layered hexagonal (held flat) AlN with Fe on 4.17% of the cation sites, stress-free, one quasi-random Al46Fe2N48 cell
functional: HSE06 on r2SCAN+rVV10 geometries
remark: not checked against measurements
relative energy with respect to the wurtzite phase: 212.3 meV per formula unit